Formula & Symmetry & Theory & Remark & Result \\
\hline
TiCoGe & P6_3mc, no. 186 & WC & doubtful: it includes the strain energy of another functional's geometry & total energy with respect to the P-62m structure 32.39 meV atom⁻¹ \\
Au2SnTe3 & Cmc21 & PBEsol & - & V/N 32 Å³/atom \\